When TiGeN2O (Cc, #9) is calculated with HSE06 hybrid DFT, the formation enthalpy is -1.25 eV/atom.
We ran HLE16 on Sr2YAgTe4 (P2/m) and found that its harmonic mean of the directional hole effective masses is 0.626 m₀.
We ran r2SCAN meta-GGA on GePb4C (Cm, #8) and found that its lowest Γ-point phonon frequency excluding acoustic modes (imaginary reported as negative) is 14.63 1/cm.
When ordered AuSI0.5Br0.5 (P1, #1) is calculated with r2SCAN+D3(BJ), the volume per atom is 26.6 Å3/atom.
When NaAgPtF6 (P312) is calculated with HSE06 hybrid DFT, the formation enthalpy is -1.77 eV/atom.
We ran PET-OMat-S (machine-learned potential) on A15 Nb3Rh (-1% [110] uniaxial strain) and found that its strain energy E_s is 1.146 meV/atom and its σ (uniaxial, tension positive) is -2.139 GPa.
We ran r2SCAN meta-GGA on Zn3S2Se (P3m1, #156) (under biaxial strain of +3% in the (0001) plane, other dimensions fixed) and found that its theoretical band gap is 2.00 eV.
We ran DSH on MgCN2 (R-3m, #166) and found that its theoretical band gap is 6.48 eV.
We ran optB88-vdW on FeRu2In (R-3m, #166) and found that its net magnetization is 0.00 μB per atom.
When HfAuLi2 (F-43m, #216) is calculated with HSE06 hybrid DFT, the bulk modulus is 81 GPa.
When ordered Ga0.2Al0.8N (I-4, #82) (under 5 GPa) is calculated with HSE06 hybrid DFT, the theoretical band gap is 4.64 eV.
We ran DFT (PBEsol) on LaTi2Zn (P4mm, #99) and found that its θ_D from the mean sound velocity is 301.1 K.
We ran HSE06 hybrid DFT on MgZn6Te7 (R3m) and found that its theoretical band gap is 2.27 eV.
We ran r2SCAN+D3(BJ)-ATM on ordered Cd0.75Zn0.25Se0.25Te0.75 (R3m, #160) (-0.75% isotropic strain within the (10-10) plane) and found that its volume per atom is 31.2 Å3/atom.
When Hf4PdPt3Ge4 (P-43m, #215) is calculated with DFT (PBEsol) (remark: doubtful), the orientationally averaged electronic relative permittivity ε_r,∞ is 17.27 and the direction-averaged n(0) is 4.156.
When ordered Cs0.5Rb0.5LaO2 (P-6m2, #187) (-1.5% isotropic strain within the (0001) plane) is calculated with r2SCAN meta-GGA, the strain energy E_s is 5.643 meV/atom and the average in-plane stress (tensile positive) is -3.006 GPa.